Calculated properties

- the aqueous cleavage of the Si-Ge bond of Si(OH)F2-GeH3 (a cluster model of SiGe) by HF, 3 further explicit waters, etchant at 1 mol/L, associative path: ωB97M-V/C-PCM//B3LYP-D4 (remark: this method missed its lab check; the change with temperature is unreliable; ωB97M-V's barriers for Ge and SiGe are far above those from measured etch rates) per-bond log10 TST rate (rate in s⁻¹) for 1 M etchant at T = 80 °C -0.7
- combined attack of HF and H3O⁺ on an AlF2(H2O)-OAl(OH)2(H2O) cluster representing Al2O3 with Al–O bond rupture in aqueous medium, 3 further explicit waters, etchant at 1 mol/L, its parts already together, a path on which the metal first binds the new group: ωB97M-V/C-PCM//B3LYP-D4 (remark: this method missed its lab check; the change with temperature is unreliable; the metal has fewer neighbors than in many solids, so may react far more easily than its film; the metal may hold too few waters; ωB97M-V's barriers on metals are below measured ones; forms with a further bridge, which can be much lower, were left out) common logarithm of the transition-state theory (TST) rate per bond per second with 1 molar pre-associated etchant at 80 °C 6.3